Simulation summary

the study of a defect (r²SCAN, against HSE06's band edges) run on CuIn2AsS2 (space group I-4m2), interstitial Al finished: defect formation enthalpy at mid-gap E_F under the growth conditions most favourable to the defect = 2.42 eV
DFT-r2SCAN run on La6Co2Ag (space group Immm) finished: formation enthalpy = -0.08 eV/atom
DFT-r2SCAN run on Cu₃Al₄ intermetallic (space group Ia3̄d) finished: total magnetic moment per atom = 0.00 μ_B/atom
DFT-r2SCAN run on Tb5NiPb3 (space group P63/mcm), (11-20) surface, no spin finished: work function Φ = 3.76 eV
r²SCAN+rVV10 run on AgMg₂InSe₄ (silver magnesium indium selenide) (space group Pmn2₁) finished: B_0 = 52 GPa
DFT-r2SCAN run on VFe₁₅P₆₄ (vanadium iron phosphide) (space group C2) (remark: the magnetic order is undecided) finished: maximum atomic magnetic moment μ_max = 1.72 μB, saturation magnetization = 0.03 T, energetic preference for ferromagnetism over the lowest-lying alternative ordering = -1 meV per magnetic atom
r²SCAN+rVV10 run on HfS3 (space group P21/m) finished: B_0 = 45 GPa
DFT-r2SCAN run on Pd₇InGe₂ (palladium indium germanide) (space group I4/mmm), (118) facet finished: work function Φ = 4.68 eV
r²SCAN+rVV10 run on C₆O₃N₆ (space group P6₃/m) finished: B_0 = 13 GPa
DFT-r2SCAN run on Zr₂RhAu₃ intermetallic (space group P4/mmm), (103) facet finished: work function Φ = 4.06 eV
DFT-r2SCAN run on Mn₅Ni₈Sn₃ intermetallic (space group Pm3̄m) finished: formation enthalpy = -0.23 eV/atom
DFT-r2SCAN run on Zr4PdSi (space group P4/mcc), (211) surface finished: E_surf = 1.83 J m⁻²
r²SCAN+rVV10 run on Ag₇CoSb₈S₈ (space group P1) finished: atomic volume = 25.7 A^3/atom
DFT-PBEsol run on Hf₄N₃ (hafnium nitride) (space group R3m) finished: formation enthalpy = -1.62 eV/atom
DFT-r2SCAN run on Ta4SiC2 (space group P63/mmc), (10-13) surface finished: work function Φ = 4.06 eV
r²SCAN+rVV10 run on Ca₂AgO₂Cl₂ (space group I4/mmm) finished: total magnetic moment per atom = 0.00 μ_B/atom